Simulation summary

Formula, Symmetry, Case, Method, Remark, me* [m_e], observed
monoclinic Sr2BiSbO6, "C2/m, #12", -, WC, -, 0.44, -
BaSi7P10, P1, -, DFT-PBEsol, -, 0.33, -
Rb2TeSeS4, P1, -, DFT-r2SCAN, -, 0.82, -
4H-ZnS, -, +1.8% shear strain between [0001] and [1-100], DFT-PBEsol, -, 0.17, unstrained ZnS (phase not stated): electron mass 0.28 m_e (300 K)
brookite TiO2, -, +1.5% biaxial strain in the (001) plane, DFT-PBEsol, -, 1.58, "unstrained TiO2 (anatase, I41/amd): electron mass 1 m_e (smallest effective mass, slightly oxygen-deficient)"
trigonal YLuSc2O6, "P-3m1, #164", -, HLE16, -, 1.17, -
tetragonal YAlTa2O8, "I-4, #82", -, mBEEF, -, 1.30, -
cubic Cu4I3Cl, "P-43m, #215", "-1.5% biaxial strain in the (001) plane, other dimensions held", GLLB-SC, -, 0.21, -
Si2C3, C2/m, -, DFT-PBEsol, -, 0.58, -
orthorhombic KAgO2, "Pmmm, #47", -2% biaxial strain in the (001) plane, DFT-PBEsol, -, 0.69, -
HCl, Pnma, at 1.5 GPa, SCAN, -, 0.48, -
tetragonal KSrP, "P4/nmm, #129", -, DFT-PBEsol, -, 0.27, -
Bi2Si3O9, P63/m, "+1.5% biaxial strain in the (10-10) plane, other dimensions held", DFT-r2SCAN, -, 0.82, -
orthorhombic Lu2SSe2, "Immm, #71", -2% uniaxial strain along [001], AM05, -, 0.34, -
triclinic C20H14N2, "P-1, #2", at 3 GPa, vdW-DF2, -, 2.52, -
Sc3CuSiSe7, P63, -, N12, -, 0.59, -
monoclinic C4O6, "P21/c, #14", -, rVV10, -, 0.74, -
monoclinic C6N6Se3, "P21, #4", at 2 GPa, GLLB-SC, -, 1.99, -
tetragonal SiC, "I-4, #82", -, vdW-DF, -, 0.31, "SiC (α, P63mc): electron mass 0.6 m_e (averaged effective mass)"
trigonal AlGaN2, "P3m1, #156", -2.4% uniaxial strain along [0001], SCAN, -, 0.24, -
trigonal CaH2Te2, "P-3m1, #164", -, DFT-r2SCAN, -, 0.52, -
triclinic C18H4F4N4S4, "P-1, #2", at 3 GPa, rVV10, -, 1.44, -
AuCd2InS4, I-42m, -, DFT-r2SCAN, -, 0.09, -
monoclinic C13H11Br2N2Sb, "Cm, #8", -, DFT-PBEsol, doubtful, 3.34, -
K2PdS2, Cmc21, -, DFT-PBEsol, -, 0.74, -
orthorhombic C4H12Ge, "Pnma, #62", on the lattice of C4H12Si, rVV10, -, 0.53, -
monoclinic C6Cl4O2, "P21/c, #14", at 4.5 GPa, r2SCAN+rVV10, doubtful, 2.19, -
monoclinic Bi2Sb2STe5, "P2/m, #10", -, DFT-r2SCAN, -, 0.11, -
orthorhombic Br3F, "Cmc21, #36", at 6 GPa, DFT (LDA), -, 0.40, -
monoclinic InGeS3, "C2/m, #12", -, vdW-DF-cx, -, 0.30, -
cubic PbHfS3, "Pm-3m, #221", -, MS2, -, 0.25, -
orthorhombic PSF3, "Pmn21, #31", at 4 GPa, vdW-DF-cx, -, 1.30, -